Simulation summary

Q: What does r2SCAN+DMFT at 600 K with a fixed double counting, paramagnetic give for Fe$_6$Ge$_4$Zr (R-3m)?
A: The PM-state E$_{gap}$ (DMFT) is 0.0 eV, the DMFT instantaneous local magnetic moment is 2.192 μ_B and the DMFT persistent local moment is 1.49 μ_B.

Q: What does r2SCAN with spin-orbit coupling in second variation give for ordered CoGa$_{0.5}$Al$_{0.5}$ (Fm-3m)?
A: The r2SCAN m$_{orb}$ at the site with the largest local moment is 0.023 μ_B.